DFT results

r2SCAN+rVV10//rev-vdW-DF2 run on C₆H₆ adsorbate on Mo(110) (remark: the same calculation in rev-vdW-DF2 missed its lab check on binding energies) finished: harmonic-oscillator adsorption free energy at 10 Pa, 200 °C = -1.62 eV, harmonic-oscillator adsorption free energy at 10 Pa, 300 °C = -1.37 eV, harmonic-oscillator adsorption free energy at 10 Pa, 400 °C = -1.12 eV
r²SCAN run on C16 Al₂Cu, antisite Cu on the Al sublattice (Cu(Al)) (remark: not checked against measurements) finished: P_min, lowest principal value of the elastic dipole tensor P_ij (P > 0 for expansion) = -5.5 eV, P_2, elastic dipole tensor eigenvalue with P_1 ≤ P_2 ≤ P_3 (positive for expansion) = -3.0 eV, elastic dipole tensor, max. principal value (> 0 for expansion) = -0.6 eV
PBEsol on r2SCAN geometries run on Ru (space group P6₃/mmc, hexagonal), carbon interstitial at the I_2 intrinsic stacking fault on the (0001) plane (remark: not checked against measurements) finished: segregation energy for the most stable site in the planar fault, with negative values meaning binding = -1.660 eV
ωB97M-V/SMD//B3LYP-D4 run on the aqueous cleavage of the Si-N bond of Si(NH2)2F-NH2 (a cluster model of silicon nitride) by acid hydrolysis with H3O⁺, 3 further explicit waters, etchant at 1 mol/L, associative path (remark: this method missed its lab check; ωB97M-V's Si-N barriers are far below those from measured etch rates) finished: Δ‡G at 25 °C (greatest increase from the reactants or any preceding local minimum, counting those off the path) = 43.6 kJ mol⁻¹, decadic logarithm of the Eyring–Polanyi rate per bond in s⁻¹ at 25 °C with etchant at 1 mol dm⁻³ = 5.2
rev-vdW-DF2 run on Hf(N(CH3)2)3(NH2) adsorbed on Hf/N-terminated HfN(100) finished: total net Bader charge summed over the adsorbate atoms = -0.69 e, adsorption-induced work function shift Δφ for a surface area of 1.54 nm² per adsorbate = -0.25 eV, largest harmonic frequency of the adsorbed species = 3445 cm-1
transition-state theory on ωB97M-V//r2SCAN+rVV10 run on methylated amorphous SiO₂ with 2.8 × 10¹⁴ Si-CH₃/cm² and 1.4 × 10¹⁴ OH/cm² (SiOCH model), reaction O-H* + Ru(chd)(CO)3 → O-Ru(CO)3(chd·H)* (Ru(chd)(CO)3 = tricarbonyl(1,3-cyclohexadiene)ruthenium) at a full inhibitor layer of acetic acid (bound by AcOH + OH* → C2H3O2* + H2O; 0.7 per nm²), 1.45 nm² cell, gas at 10 Pa (remark: not checked against measurements; a higher saddle may lie on the way; an unconfirmed saddle; one patch of a glass that a learned potential made; the slab may have a lower form; with estimated vibrations) finished: log10 of the forward rate constant from the adsorbed state (s⁻¹) at 250 °C = -14.8
rev-vdW-DF2 run on SiH₃ on the Ni/Si-terminated (111) facet of NiSi after preadsorption of 1.3 Cp rings per nm², 1.54 nm² cell finished: total net Bader charge summed over the adsorbate atoms = -0.06 e, adsorbate-induced work function change = 0.10 eV, largest harmonic frequency of the adsorbed species = 2134 cm-1
HSE06 (partly with r2SCAN force constants) + T-matrix and Boltzmann transport run on diamond-cubic Ge (space group Fd3̄m, cubic), interstitial Au atom (Auᵢ), charge +1, no free-carrier scattering, 1e20 defects/cm³ (remark: the same calculation in r2SCAN missed its lab check on dopants that give free carriers; rough, as an atom is too loosely held to be harmonic) finished: k_L (T = 300 K, boundary scattering length 20 nm) = 6.13 W/m·K, k_L (T = 300 K, boundary scattering length 100 nm) = 10.4 W/m·K, k_L (T = 300 K, boundary scattering length 1000 nm) = 14.9 W/m·K
r2SCAN on PBEsol geometries run on RuSi (space group Pm3̄m, cubic), randomly distributed Ru_Si substitutional defects, 6.1 per 100 lattice sites, or 12% of the Si sites finished: approximate Si share of the projected DOS at the Fermi level = 7 %, approximate Ru share of the projected DOS at the Fermi level = 93 %
r2SCAN+rVV10 run on amorphous SiCN:H dielectric whose H atomic fraction is 21% (represented by Si₄₆N₃₂C₂₆H₂₈), one CH4 molecule, at one cell's lowest site, centred 1.74 Å from the nearest atom of the undisturbed glass, closest contact H to H 2.13 Å (remark: not checked against measurements; the glass is a bond-switching model; bonds of the glass change; for the intact gas, which may also react with the glass; counted from a lower form of the glass) finished: dissolution energy (referenced to the free gas, negative if favorable) = -0.33 eV, ZPE term in the dissolution energy = 0.05 eV
rev-vdW-DF2 run on Al(N(CH₃)₂)2Cl* → Al(N(CH₃)₂)Cl* + N(CH₃)₂* on the Al-terminated RuAl(100) surface (remark: this method missed its lab check) finished: intrinsic activation energy of the surface step, from the adsorbed reactant = 1.01 eV, saddle-point energy with respect to the gaseous reactant = -2.17 eV
ωB97X-D3(BJ) run on gaseous Ta(SiMe3)Cl4⁻, doublet, anion of: tetrachloro(trimethylsilyl)tantalum finished: maximum Cl–Ta–Si valence angle = 106 deg
r²SCAN run on low-density a-InGaZnO₄ (ρ = 4.75 g/cm³), O atom (neighbours Zn at 2.10 Å (which has 4 O), In at 2.15 Å (5 O), In at 2.16 Å (3 O), In at 2.36 Å (6 O); 2.87 Å from the defect) at an O vacancy (charge +1; the missing O was bonded to 2 In and 1 Zn; nearest metals In at 2.0 Å, In at 2.5 Å, Zn at 2.7 Å, Ga at 3.3 Å and In at 3.6 Å) (remark: a learned potential made the glass; this form is never the stable one in HSE06) finished: atomic s spin population ρ_s in the PAW sphere = 0.006 electrons, l = 1 projected spin population in the atom's PAW augmentation sphere = 0.069 electrons
r²SCAN run on Pca2₁ ZrO₂ with 6.25% Lu on cation sites, compensated by vacancies on 1.56% of O sites, stress-free, one quasi-random Zr30Lu2O63 cell, single domain, axis 1 the long one and 3 along the polarization as counted from fluorite (remark: not checked against measurements) finished: elastic stiffness coefficient c44 (Voigt notation) = 80 GPa, elastic stiffness coefficient c55 (Voigt notation) = 74 GPa, elastic stiffness coefficient c66 (Voigt notation) = 108 GPa
B2GP-PLYP-D3(BJ)//ωB97X-D3(BJ) run on gas-phase dissociative electron attachment e⁻ + AlCl2(OEt) → AlCl2 + OEt⁻ (remark: not checked against measurements) finished: thermodynamic threshold energy at 0 K = 3.25 eV
r2SCAN ΔSCF on r2SCAN+rVV10 geometries run on bare C54-phase TiSi₂(001), P atom (in PH2; bonded to 2 H, and to Si and Ti of the surface) of reacted PH3 (split into PH2 (on Si and Ti) and H (on Si and Ti)), coverage 0.64 per nm² (remark: not checked against measurements; the thin slab distorts; the surface is metastable, as it has a lower form; other products may be lower) finished: ΔBE(P 2p3/2) vs. P bonded to 3 H in gas-phase PH₃, after adding the work function Φ of the adsorbate-free surface = -3.47 eV, initial-state contribution to ΔCEBE(P 2p3/2) w.r.t. P bonded to 3 H in an isolated PH₃ molecule, with the work function φ of the adsorbate-free slab added = 0.28 eV, core-hole screening part of ΔE_B(P 2p3/2) relative to P coordinated by 3 H in PH₃(g), with the adsorbate-free work function Φ added = -3.75 eV